Calculated properties

BN [P6̄m2, hexagonal], two-dimensional structure, 3 ML by rev-vdW-DF2 => average distance from each atom to its closest neighbor 1.450 angstrom, height difference Δz between the highest and lowest atoms 6.568 angstrom, mean interlayer distance 3.284 angstrom
SSeTi [R3m, rhombohedral], two-dimensional structure, 3 ML by PBE+D3(BJ) => average distance from each atom to its closest neighbor 2.471 angstrom, height difference Δz between the highest and lowest atoms 15.32 angstrom, mean interlayer distance 6.095 angstrom